Simulation summary

r2SCAN gives Au_i in ZB GaAs (charge +1) an average Bader charge of 3 Ga atoms 3.7 Å from the defect center of 0.67 e and a Bader effective charge of an individual As atom at a distance of 4.7 Å from the defect center of -0.63 e.